formula, symmetry, theory, calculated Eg [eV]
AgBrCl₅Cs₂Pb, No. 79, DFT-HSE06, 0.00